Simulation summary

When an O vacancy with 2 N in place of 2 O beside it near the interface of amorphous HfO₂ on amorphous In₃GaZn₂O₈ (z = 0.1 Å into amorphous HfO₂, with z = 0 at interface 1) is calculated with HSE06 (remark: one site in one model; the defect moves or rebonds away from this site), the net spin polarization N↑ − N↓ in charge state +4 is 0.00 μ_B. We ran scalar-relativistic LDA on an isolated pair of neutral F and Ne atoms (lowest electronic state found, relative to the separate atoms) (remark: not checked against measurements) and found that its energy relative to the separated atoms at R = 1.3 Å is 4.783 eV, its energy relative to the separated atoms at R = 1.4 Å is 2.665 eV, its energy relative to the separated atoms at R = 1.5 Å is 1.404 eV, its energy relative to the separated atoms at R = 1.6 Å is 0.673 eV, its energy relative to the separated atoms at R = 1.8 Å is 0.045 eV and its energy relative to the separated atoms at R = 2 Å is -0.106 eV. We ran r2SCAN+rVV10 on an O atom (in C13H17HfO; bonded to C and Hf) of the adsorbed product of the step Si-H* + Hf(MeCp)2Me(OMe) → Si-Hf(MeCp)2(OMe)* + CH4 on H–Si(100)(2×1) with one Si–H bond per dimer atom (surface concentration Γ = 0.85 nm⁻²) (remark: the product may have lower forms) and found that its oxygen–carbon bond length is 1.39 Å, its oxygen–hafnium bond length is 1.92 Å and its height relative to the topmost heavy atom of the surface before adsorption is 3.2 Å. When the gas-phase dissociative ionization e⁻ + Ti(NCO)(OMe)3 → Ti(OMe)3⁺ + NCO + 2 e⁻ is calculated with ωB97M-V//ωB97X-D3(BJ) (remark: not checked against measurements), the thermochemical threshold at 0 K is 10.98 eV. We ran RPBE//rev-vdW-DF2 on CH₂OH* → CHOH* + H* on Al/Sc-terminated Al₃Sc(111) (remark: not checked against measurements) and found that its ΔE_rxn (species adsorbed separately) is 0.02 eV. When H–Si bond scission of SiH* to H* + Si* over Mo(111) is calculated with harmonic transition-state theory on RPBE//rev-vdW-DF2, the log10(kf/s⁻¹) at 200 °C is 11.7, the log10(kf/s⁻¹) at 300 °C is 12.0, the log10(kf/s⁻¹) at 400 °C is 12.2 and the log10(k_rev/s⁻¹) at 300 °C, per site at unit coverages is 7.8. We ran RPBE on rescaled r2SCAN geometries on one nitrogen atom introduced into the amorphous Ta₄N₅ structure (highest transition state along the easiest infinite diffusion path in a single cell, Ta neighbor distances 1.87/1.93/2.06 Å, no ZPVE) (remark: not checked against measurements; the glass itself settled at a site, which makes this unsure; a most stable site has a host atom moved to another place, and a lower one may have been missed; an unconverged hop may be higher; exchange with the host's own atoms wasn't searched, and may be easier; for H in metallic glasses such barriers are mostly above the measured ones; a learned potential made the glass) and found that its diffusion barrier is 3.35 eV. When the elementary step CH₃CH₂CH* + * → CH₃CH₂C* + H* on Ir(111) is calculated with r2SCAN+rVV10//rev-vdW-DF2 (remark: the same calculation in rev-vdW-DF2 missed its lab check; the saddle is mainly another motion than the bond's breaking), the barrier height from the adsorbed reactant to the transition state is 0.07 eV.